Task: estimate the HSE06-D3(BJ)//r2SCAN+rVV10 result for the reaction SnH3* + H* → SnH2* + H2(g) (elimination from an adsorbed fragment; the group's H leaves with the other site's H) at the two atoms of one dimer (Si-SnH3 and Si-H) on otherwise H-covered Si(001)-2×1 (2.36 nm² cell) (remark: its k-points omit Γ, so the gap may be too wide).
Answer: computed E_LUMO − E_HOMO of the thin slab before the step (surface states counted) 2.41 eV, pre-reaction HOMO level of the slab relative to E_vac -5.65 eV, E_LUMO of the slab vs. vacuum (before the step) -3.25 eV and computed HOMO–LUMO gap of the thin slab at the TS (including surface states) 1.54 eV